{"formula": "Li7TaO6", "sg": "R3", "xc": "GW (G₀W₀@r2SCAN)", "calculated smallest valence-to-conduction band separation at the same k-point [eV]": 7.49, "QP renormalization factor Z_VBM": 0.78, "Z(CBM)": 0.82, "calculated band gap in the presence of spin-orbit coupling [eV]": 7.20, "calculated lowest direct energy gap with spin–orbit effects [eV]": 7.42}